Calculated properties

* amorphous Ga-Zn-O with Ga:Zn = 5:1, Ga atom (bonded to 4 O; 3.55 Å from the defect) at an O vacancy holding one H (charge +1; as H on metal; the missing O was bonded to 3 Ga; nearest metals Ga at 2.0 Å, Ga at 2.4 Å, Ga at 2.5 Å, Ga at 3.1 Å and Zn at 3.5 Å): HSE06 on r2SCAN geometries (remark: such values missed their lab check; a learned potential made the glass) C_Q(⁷¹Ga) 6.6 MHz